Crystal, Symmetry, System, Method, Result
Ca2Pt7AlP3 (calcium platinum aluminum phosphide), No. 119, (116) slab, RPBE, adsorption energy of H by RPBE -0.49 eV; adsorption energy of O by RPBE -0.09 eV; adsorption energy of H less that of O by RPBE -0.40 eV
cuprous phosphate(0001) surface, No. 164, -, "HSE06, as a correction to r²SCAN", electron affinity by HSE06 3.91 eV; ionisation energy by HSE06 at the most stable face 5.88 eV
KCu4S4, P-3m1, -, r2SCAN meta-GGA, shear modulus 24 GPa; Young's modulus 65 GPa
Ta3Si (tantalum silicide), No. 86, -, DFT (PBEsol), bulk modulus 220 GPa